PET-MAD-S 1.6 (machine-learned potential) gives AgHg2AlS4 in I-42m, no. 121 a formation energy of -0.58 eV per atom.